First-principles data

## cubic perovskite SZO
DFT (PBE) results
Voigt–Reuss–Hill shear modulus: 91.11 GPa
E_Hill: 227.9 GPa
single-crystal elastic constant C11: 311.7 GPa
single-crystal elastic constant C12: 72.69 GPa
single-crystal elastic constant C44: 75.90 GPa
measured: SrZrO3 (perovskite, Pnma): Young's modulus 169.5 GPa (ceramic, pressureless sintered, nanoindentation)

## ordered Sn0.25Ge0.125Si0.625 [Cm]
DFT (PBE) results
formation enthalpy: 0.18 eV per atom

## Sn2Si4C5Ge [Cm]
r2SCAN meta-GGA results
formation enthalpy: 0.23 eV per atom

## HfWSi2 [P-6m2], at the lattice parameters of WTiSi2
DFT (PBE) results
softest optical mode frequency at q = 0 (negative if unstable): 116.1 cm⁻¹

## Sr2AlTaO6 [P4/mmm], -0.5% uniaxial strain along [100]
HSE06@PBE results
theoretical energy gap: 3.02 eV

## MnCl3 (manganese(III) chloride) [R3]
rVV10 results
calculated density: 2.951 g/cm^3
nearest-neighbor distance averaged over all atoms: 2.325 Å
unit-cell parameter a: 6.115 Å
c-axis length: 16.82 Å
⟨d⟩ from the Mn site to its 6 NNs: 2.392 Å

## ordered Mg0.5Zn0.5S0.25Te0.75 [Pmm2]
r2SCAN meta-GGA results
calculated density: 4.356 g/cm^3
nearest-neighbor distance averaged over all atoms: 2.549 Å
unit-cell parameter a: 4.288 Å
lattice parameter b: 8.687 Å
c-axis length: 6.080 Å
⟨d⟩ from the Zn site to its 4 NNs: 2.599 Å

## W2V [Fmmm], (001) biaxial strain, ε∥ = +1.6%, ε⊥ = 0
MACE-MPA-0 (machine-learned potential) results
strain-induced change in total energy: 17.62 meV/atom
avg. in-plane stress (+ = tension): 10.93 GPa